Computed values

We ran r2SCAN+rVV10 on a Co atom (in C12H10Co2O6; bonded to 6 C and Co) of reacted dicobalt hexacarbonyl tert-butylacetylene (rearranged) on Mo(110) surface with a 1/2 ML (2×1) oxygen overlayer in threefold sites (adsorbed at a surface density of 0.55 × 10¹⁴ per cm²) (remark: other products may be lower) and found that its smallest bond length d(Co–C) is 1.76 Å, its maximum Co–C bond length is 2.19 Å, its Co–Co bond length is 2.55 Å and its Δz above the uppermost heavy atom of the adsorbate-free surface is 2.9 Å. When a Co atom (in C12H9Co2O6; bonded to 5 C and Co; one of 2 alike) of reacted dicobalt hexacarbonyl tert-butylacetylene (split into C12H9Co2O6 (on N and Si) and H (on N)) on bare β-Si3N4(0001) (coverage 0.67 per nm²) is calculated with r2SCAN+rVV10 (remark: the surface is metastable, as it has a lower form; other products may be lower), the smallest bond length d(Co–C) is 1.74 Å, the maximum Co–C bond length is 1.95 Å, the Co–Co bond length is 2.50 Å and the Δz above the uppermost heavy atom of the adsorbate-free surface is 2.3 Å. We ran r2SCAN+rVV10 on a Co atom (bonded to 3 C, and to 2 Si and 2 Ni of the surface) of intact adsorbed CoCp(CO)2 on bare NiSi(010), in the setting Pnma, whose b is the shortest axis (coverage 0.89 per nm²) (remark: the thin slab distorts; the surface is metastable, as it has a lower form; partly dissociated, with a bond stretched by over 18%) and found that its smallest bond length d(Co–C) is 1.72 Å, its maximum Co–C bond length is 2.32 Å, its shortest Co–Si bond length to the surface is 2.21 Å, its length of the longest bond from cobalt to surface silicon is 2.24 Å, its shortest Co–Ni bond length to the surface is 2.50 Å and its length of the longest bond from cobalt to surface nickel is 2.69 Å. When a Co atom (in C12H10Co2O6; bonded to 6 C) of reacted dicobalt hexacarbonyl tert-butylacetylene (rearranged) on bare AlN (10-10) substrate (adsorbed at a surface density of 0.59 × 10¹⁴ per cm²) is calculated with r2SCAN+rVV10 (remark: other products may be lower), the smallest bond length d(Co–C) is 1.77 Å, the maximum Co–C bond length is 2.14 Å and the Δz above the uppermost heavy atom of the adsorbate-free surface is 2.6 Å.